formula  functional  remark  result
amorphous Y–Al–Hf–O (28.1 at.% Y, 5.8 at.% Al, 5.1 at.% Hf and 61 at.% O)  r²SCAN with HSE06's shift  a learned potential made the glass  theoretical Tauc gap 5.447 eV; refractive index at 633 nm 1.969
amorphous Ta64La22Hf14 oxide  r²SCAN with HSE06's shift  a learned potential made the glass  theoretical Tauc gap 4.849 eV; refractive index at 633 nm 2.098
amorphous AsTe (atomic ratio As:Te = 31:69)  r²SCAN+rVV10  a learned potential made the glass; this method failed its lab check; its conductivities tend to be low  Allen-Feldman thermal conductivity (600 K) 0.136 W/(m K)
amorphous SiTe4  r²SCAN+rVV10  a learned potential made the glass  harmonic heat capacity (100 K) 0.170 J/(g K); harmonic heat capacity (150 K) 0.194 J/(g K); harmonic heat capacity (200 K) 0.207 J/(g K); harmonic heat capacity (250 K) 0.215 J/(g K); harmonic heat capacity (300 K) 0.219 J/(g K); harmonic heat capacity (400 K) 0.224 J/(g K)